First-principles data

According to rev-vdW-DF2, decomposition of adsorbed IrH(PF3)2 to adsorbed IrH(PF3) and adsorbed PF3 on Al/Ir-terminated IrAl(110) (remark: this method missed its lab check; only an estimate, as no saddle converged) has an activation barrier from the adsorbed reactant of 0.94 eV. At the r2SCAN+rVV10//rev-vdW-DF2 level, the reaction Cu(Cp)* → Cu* + (Cp)* on Al-terminated θ-CuAl2(001) (remark: the same calculation in rev-vdW-DF2 missed its lab check; the saddle has no imaginary mode on a rigid slab; the surface itself rearranges) shows an activation barrier from the adsorbed reactant of 0.45 eV. At the rev-vdW-DF2 level, the decomposition of adsorbed Ta(NH2)F5 to adsorbed Ta(NH2)F4 and adsorbed F on the nitrogen-terminated (10-11) face of ε-TaN (remark: this method missed its lab check; a bond is so stretched that an adsorbate may be little more than its pieces; the path may not begin at the reactant's pose; the saddle is mainly another motion than the bond's breaking) shows an activation barrier from the adsorbed reactant of 0.18 eV. At the r2SCAN+rVV10//rev-vdW-DF2 level, the reaction Ti(CH3)2Cp2* → Ti(CH2)(CH3)Cp2* + H* on Si-terminated C49-TiSi2(021) (axes a < c < b) (remark: the same calculation in rev-vdW-DF2 missed its lab check) shows an activation barrier from the adsorbed reactant of 1.32 eV and an energy of the transition state relative to the gas-phase reactant of -0.09 eV. At the optB88-vdW//rev-vdW-DF2 level, the reaction Ir(MeCp)* → Ir* + (MeCp)* on Ir(211) (remark: the same calculation in rev-vdW-DF2 missed its lab check; DFT didn't follow the whole path; the saddle is mainly another motion than the bond's breaking) shows an activation barrier from the adsorbed reactant of 1.35 eV. At the optB88-vdW//rev-vdW-DF2 level, the loss of one H atom from adsorbed CH3CH2OH to the Mo(110) surface, leaving CH3CH2O* and H*, at a bromine precoverage of 5.3 atoms per nm² (1.12 nm² cell) (remark: the same calculation in rev-vdW-DF2 missed its lab check on clean surfaces' barriers; the layer rearranges into a higher form than its reference, and a lower one may exist) shows an activation barrier from the adsorbed reactant of 0.53 eV, a reverse activation barrier from the separately adsorbed products of 1.70 eV and an energy of the transition state less that on the clean surface, both relative to the gas of 0.40 eV. At the RPBE//rev-vdW-DF2 level, *CO2 → *CO + *O over Co(0001) shows an activation barrier from the adsorbed reactant of 0.81 eV and an energy of the transition state relative to the gas-phase reactant of 0.88 eV. According to RPBE//rev-vdW-DF2, breakdown of CNC(CH3)NC already adsorbed on ruthenium (10-15) into CH3CNC* and CN* has an activation barrier from the adsorbed reactant of 0.59 eV. At the optB88-vdW//rev-vdW-DF2 level, dissociation of adsorbed Al(C2H5)2Cl into Al(C2H5)2* and Cl* on Al-terminated RuAl(100) (remark: the same calculation in rev-vdW-DF2 missed its lab check; the saddle has no imaginary mode on a rigid slab; the top lies below the separated reactants or products) shows an activation barrier from the adsorbed reactant of 0.50 eV and an energy of the transition state relative to the gas-phase reactant of -1.49 eV. According to rev-vdW-DF2, SiH2F* -> SiHF* + H* on δ-Ni2Si(100) with Ni termination, in the b < a < c setting (remark: this method missed its lab check; the top lies below the separated reactants or products) has an activation barrier from the adsorbed reactant of 0.31 eV. At the rev-vdW-DF2 level, the reaction cod* → cyclo[CH2CH2CHCHCH2CHCHCH]* + H* on Cu(111) (cod: 1,5-cyclooctadiene) (remark: this method missed its lab check) shows an activation barrier from the adsorbed reactant of 1.00 eV and an energy of the transition state relative to the gas-phase reactant of 0.30 eV. At the RPBE//rev-vdW-DF2 level, C2H2(ads) → CHC(ads) + H(ads) on Si-terminated PtSi(011) (axes b < a < c) shows an activation barrier from the adsorbed reactant of 2.15 eV and an energy of the transition state relative to the gas-phase reactant of 0.28 eV. According to rev-vdW-DF2, dissociation of adsorbed SiF2I into SiF2* and I* on Si-terminated TaSi2(10-12) (remark: this method missed its lab check) has an activation barrier from the adsorbed reactant of 0.15 eV. According to RPBE//rev-vdW-DF2, the ligand dissociation step (cyclo[C(CHCH3)CHCHCHCH])Rh(CHD)(ad) → cyclo[C(CHCH3)CHCHCHCH](ad) + Rh(CHD)(ad) on the (211) facet of Rh (chd: 1,3-cyclohexadiene) has an activation barrier from the adsorbed reactant of 0.37 eV. According to r2SCAN+rVV10//rev-vdW-DF2, SiCl2SiCl3* decomposition to SiCl3* + SiCl2* on an Si-terminated IrSi(011) slab with axes labelled so that b < a < c (remark: the same calculation in rev-vdW-DF2 missed its lab check; the barrier may be too low, as DFT didn't follow the whole path) has an activation barrier from the adsorbed reactant of 0.55 eV. At the rev-vdW-DF2 level, the reaction CH3OH* → CH3O* + H* on Si-terminated tetragonal MoSi2(112) (remark: this method missed its lab check) shows an activation barrier from the adsorbed reactant of 0.43 eV and an energy of the transition state relative to the gas-phase reactant of -0.27 eV. At the RPBE//rev-vdW-DF2 level, Co(CH2CHCH2)(a) → Co(a) + CH2CHCH2(a) on the (100) face of CoSi exposing both Co and Si (remark: DFT didn't follow the whole path) shows an activation barrier from the adsorbed reactant of 1.06 eV. According to rev-vdW-DF2, hydrogen abstraction by the Si-terminated CoSi2(111) surface (SiH2N(C(CH3)(NCH(CH3)2))(CH(CH3)2)* → SiHN(C(CH3)(NCH(CH3)2))(CH(CH3)2)* + H*) (remark: this method missed its lab check) has an activation barrier from the adsorbed reactant of 0.54 eV. According to r2SCAN+rVV10//rev-vdW-DF2, dissociation of adsorbed CH3CH(CH3)O into adsorbed CH3C(CH3)O and an adsorbed H atom on Al-terminated γ-TiAl(110) (remark: the same calculation in rev-vdW-DF2 missed its lab check; the slab's lower magnetic state isn't used) has an activation barrier from the adsorbed reactant of 1.66 eV. According to r2SCAN+rVV10//rev-vdW-DF2, SiH3* → SiH2* + H* on Ni/Si-terminated NiSi(111) (remark: the same calculation in rev-vdW-DF2 missed its lab check) has an activation barrier from the adsorbed reactant of 0.31 eV. According to r2SCAN+rVV10//rev-vdW-DF2, the reaction AlH3(N(CH3)3)* → AlH3* + N(CH3)3* on Al/Sc-terminated Al3Sc(111) precovered with 10.3 Sc per nm² (1.16 nm² cell) (remark: the same calculation in rev-vdW-DF2 missed its lab check on clean surfaces' barriers; may include the slab's own magnetism; it may split as it lands; further bonds break past the saddle) has an activation barrier from the adsorbed reactant of 0.60 eV. At the RPBE//rev-vdW-DF2 level, CH3C(C)CCH3* dissociation to CH3C(C)CCH2* + H* over the Ru/Si-terminated CsCl-type RuSi(110) slab shows an activation barrier from the adsorbed reactant of 0.94 eV. According to RPBE//rev-vdW-DF2, the reaction Ni(acac)* → Ni(CH3C(O)CHC(CH2)O)* + H* on Si-terminated NiSi2(111) (acac: acetylacetonate) (remark: the barrier may be far too high, as the path may not begin at the reactant's lowest pose) has an activation barrier from the adsorbed reactant of 1.21 eV. At the RPBE//rev-vdW-DF2 level, the reaction C2* → 2 C* on Si-terminated NbSi2(10-12) (remark: the saddle has no imaginary mode on a rigid slab) shows an activation barrier from the adsorbed reactant of 1.49 eV. At the r2SCAN+rVV10//rev-vdW-DF2 level, the reaction CN* → C* + N* on Si-terminated MnP-type RhSi(011) (axes b < a < c) (remark: the same calculation in rev-vdW-DF2 missed its lab check; the barrier may be too low, as DFT didn't follow the whole path) shows an activation barrier from the adsorbed reactant of 3.52 eV. At the r2SCAN+rVV10//rev-vdW-DF2 level, Ti(NH)Br2* → TiNBr2* + H* on N/Ti-terminated TiN(100) (remark: the same calculation in rev-vdW-DF2 missed its lab check) shows an activation barrier from the adsorbed reactant of 1.24 eV. According to RPBE//rev-vdW-DF2, surface-mediated loss of the CH3CH(CH3)NCHCHNC(CH3)CH3 ligand, Co(CH3CH(CH3)NCHCHNC(CH3)CH3)* → Co* + CH3CH(CH3)NCHCHNC(CH3)CH3*, on Al/Co-terminated CoAl(110) (remark: the saddle has no imaginary mode on a rigid slab; may include the slab's own magnetism; the program warned about an electronic state) has an activation barrier from the adsorbed reactant of 1.16 eV. According to r2SCAN+rVV10//rev-vdW-DF2, dissociation of adsorbed MoOBr2 into MoBr2* and O* on Si-terminated Mo5Si3(110) (remark: the same calculation in rev-vdW-DF2 missed its lab check; the saddle has no imaginary mode on a rigid slab; the barrier may be too low, as DFT didn't follow the whole path) has an activation barrier from the adsorbed reactant of 0.26 eV.